When orthorhombic FeCoB in Fmmm is calculated with r²SCAN, the shear modulus is 148 GPa and the Young's modulus is 375 GPa.
When monoclinic CuNpTe₂ in P2₁/c is calculated with r²SCAN, the shear modulus is 28 GPa and the Young's modulus is 70 GPa.
When ZrAuGa in P-6m2 is calculated with r²SCAN, the shear modulus is 70 GPa and the Young's modulus is 180 GPa.
When MnSnF4 in P-1 is calculated with r2SCAN+U, the shear modulus is 24 GPa and the Young's modulus is 55 GPa.
When monoclinic Pd₅Se₄ in P2₁/c is calculated with r²SCAN, the shear modulus is 30 GPa and the Young's modulus is 82 GPa.
We ran r²SCAN on rhombohedral BaLa₂Ru in R3̄m and found that its shear modulus is 8 GPa and its Young's modulus is 22 GPa.
When CdI2-type HfSe₂ is calculated with r2SCAN+rVV10, the shear modulus is 25 GPa and the Young's modulus is 61 GPa.
We ran r²SCAN on orthorhombic MgZn₂S₃ in Cmc2₁ and found that its shear modulus is 29 GPa and its Young's modulus is 76 GPa.
When tetragonal YCu₂Ge₂ in I4/mmm is calculated with PBEsol, the shear modulus is 61 GPa and the Young's modulus is 154 GPa.
We ran r2SCAN+rVV10 on Ba2NdAlO5 in P21 and found that its shear modulus is 43 GPa and its Young's modulus is 107 GPa.
When Cu2ZnSiS4 in Pc is calculated with r²SCAN, the shear modulus is 39 GPa and the Young's modulus is 101 GPa.
When ScInF6 in R-3 is calculated with r²SCAN, the shear modulus is 23 GPa and the Young's modulus is 43 GPa.
We ran r²SCAN on orthorhombic ZrSnSe₄ in Imm2 and found that its shear modulus is 13 GPa and its Young's modulus is 31 GPa.
We ran r2SCAN+rVV10 on rock-salt YSb and found that its shear modulus is 41 GPa and its Young's modulus is 102 GPa.
We ran PBEsol on hexagonal HoNiCu₄ in P6̄m2 and found that its shear modulus is 61 GPa and its Young's modulus is 159 GPa.
When tetragonal Zr₄NiSb in P4/mcc (non-spin-polarized) is calculated with r²SCAN, the shear modulus is 34.9 GPa and the Young's modulus is 95.1 GPa.
We ran r²SCAN on TcZnSn4 in I4/mcm and found that its shear modulus is 52 GPa and its Young's modulus is 132 GPa.
We ran PBEsol on tetragonal Ba₃Lu₂O₆ in I4/mmm and found that its shear modulus is 41 GPa and its Young's modulus is 108 GPa.
We ran r²SCAN on Zn2Sc2O5 in R3m and found that its shear modulus is 56 GPa and its Young's modulus is 150 GPa.
We ran r²SCAN on TiVCu in P4/nmm and found that its shear modulus is 62 GPa and its Young's modulus is 160 GPa.
When orthorhombic ZnTeO₃ in Pbca is calculated with r²SCAN, the shear modulus is 28 GPa and the Young's modulus is 72 GPa.
When tetragonal Hf₄NbN₅ in I4/m is calculated with r²SCAN, the shear modulus is 161 GPa and the Young's modulus is 406 GPa.
We ran r2SCAN+U on orthorhombic Cu₄O(PO₄)₂ in Pnma and found that its shear modulus is 47 GPa and its Young's modulus is 124 GPa.
When tetragonal Hf₅Si₄ in P4₁2₁2 is calculated with r²SCAN, the shear modulus is 95 GPa and the Young's modulus is 237 GPa.
We ran PBEsol on tetragonal PtCuGa₄ in P4/mmm and found that its shear modulus is 31 GPa and its Young's modulus is 85 GPa.
We ran r²SCAN on cubic CaIn₅O₈ in F4̄3m and found that its shear modulus is 41 GPa and its Young's modulus is 113 GPa.
We ran r²SCAN on ABW-type CsFeSiO₄ and found that its shear modulus is 20 GPa and its Young's modulus is 53 GPa.
We ran r²SCAN on monoclinic ZrTi₅C₆ in C2/m and found that its shear modulus is 183 GPa and its Young's modulus is 442 GPa.
We ran r2SCAN+rVV10 on Ba2Ag3Ga in Imm2 and found that its shear modulus is 13 GPa and its Young's modulus is 35 GPa.
We ran r²SCAN on orthorhombic TiNiP₂ in Pnma and found that its shear modulus is 95 GPa and its Young's modulus is 236 GPa.
We ran r²SCAN on orthorhombic Y₂B₃ in Cmcm and found that its shear modulus is 84 GPa and its Young's modulus is 192 GPa.
When trigonal Sc₆O in P3̄1m is calculated with r2SCAN+rVV10, the shear modulus is 46 GPa and the Young's modulus is 114 GPa.